Computed values

tin-doped P6₃mc GaN with 1.39% substitution on the nitrogen sublattice (6.1×10²⁰ dopant atoms/cm³), periodic neutral impurities, r2SCAN lattice of the undoped host, spin-orbit coupling neglected; DFT (r2SCAN) (remark: not checked against measurements); calculated energy gap change due to doping, between the band edges of host character: 0.097 eV
alpha-Al<sub>2</sub>O<sub>3</sub> in R-3c, yttrium–carbon defect pair (Y<sub>Al</sub>–C<sub>Al</sub>), charge +2, spin 1/2, about C1 symmetry, nucleus: Al with 5 O at 1.80 to 1.95 Å, 1.85 Å from the atom with the most spin; hybrid DFT (HSE06) (remark: the isotropic part lacks core polarization); isotropic hyperfine parameter a for ²⁷Al: -16.9 MHz; ²⁷Al anisotropic hyperfine constant b (A∥ = a + 2b): 0.92 MHz